Simulation summary

* SrAl2Se4 (Cccm, orthorhombic): r2SCAN+rVV10 shifted to the HSE06 gap photon energy at which the direct absorption coefficient reaches 1 μm⁻¹ 4.25 eV, computed E_onset − E_g 0.15 eV, photon energy at which the direct absorption coefficient reaches 10 μm⁻¹ 4.80 eV, α_direct at λ = 589 nm 0.00 per μm, limiting efficiency of a 0.5-micrometre-thick solar cell based on the direct absorption spectrum 0.0 %
* PbGaF5 (I4/m): r2SCAN shifted to the HSE06 gap + SOC photon energy at which the direct absorption coefficient reaches 1 μm⁻¹ 6.16 eV, computed E_onset − E_g 0.19 eV, photon energy at which the direct absorption coefficient reaches 10 μm⁻¹ 6.42 eV, α_direct at λ = 589 nm 0.00 per μm, limiting efficiency of a 0.5-micrometre-thick solar cell based on the direct absorption spectrum 0.0 %
* LiCu2F5 (Cmcm, orthorhombic): r2SCAN shifted to the HSE06 gap photon energy at which the direct absorption coefficient reaches 1 μm⁻¹ 4.76 eV, computed E_onset − E_g 0.06 eV, photon energy at which the direct absorption coefficient reaches 10 μm⁻¹ 5.37 eV, α_direct at λ = 589 nm 0.00 per μm, limiting efficiency of a 0.5-micrometre-thick solar cell based on the direct absorption spectrum 0.0 %
* C2H8NBr (P21/m): r2SCAN+rVV10 shifted to the HSE06 gap photon energy at which the direct absorption coefficient reaches 1 μm⁻¹ 6.30 eV, computed E_onset − E_g 0.03 eV, photon energy at which the direct absorption coefficient reaches 10 μm⁻¹ 6.73 eV, α_direct at λ = 589 nm 0.00 per μm, limiting efficiency of a 0.5-micrometre-thick solar cell based on the direct absorption spectrum 0.0 %
* Zr3O3N2 (Cmcm, orthorhombic): r2SCAN shifted to the HSE06 gap photon energy at which the direct absorption coefficient reaches 1 μm⁻¹ 4.22 eV, computed E_onset − E_g 0.14 eV, photon energy at which the direct absorption coefficient reaches 10 μm⁻¹ 4.40 eV, α_direct at λ = 589 nm 0.00 per μm, limiting efficiency of a 0.5-micrometre-thick solar cell based on the direct absorption spectrum 0.0 %
* C12H13BN8 (P21, monoclinic): r2SCAN+rVV10 shifted to the HSE06 gap photon energy at which the direct absorption coefficient reaches 1 μm⁻¹ 5.23 eV, computed E_onset − E_g 0.07 eV, photon energy at which the direct absorption coefficient reaches 10 μm⁻¹ 5.64 eV, α_direct at λ = 589 nm 0.00 per μm, limiting efficiency of a 0.5-micrometre-thick solar cell based on the direct absorption spectrum 0.0 %
* RbNiAsBr6 (P312, trigonal): r2SCAN+U+rVV10 shifted to the HSE06 gap photon energy at which the direct absorption coefficient reaches 1 μm⁻¹ 3.89 eV, computed E_onset − E_g 0.57 eV, photon energy at which the direct absorption coefficient reaches 10 μm⁻¹ 4.05 eV, α_direct at λ = 589 nm 0.00 per μm, limiting efficiency of a 0.5-micrometre-thick solar cell based on the direct absorption spectrum 0.5 %
* C6H15NO2 (P-1, triclinic): r2SCAN+rVV10 shifted to the HSE06 gap photon energy at which the direct absorption coefficient reaches 1 μm⁻¹ 6.98 eV, computed E_onset − E_g 0.20 eV, photon energy at which the direct absorption coefficient reaches 10 μm⁻¹ 7.76 eV, α_direct at λ = 589 nm 0.00 per μm, limiting efficiency of a 0.5-micrometre-thick solar cell based on the direct absorption spectrum 0.0 %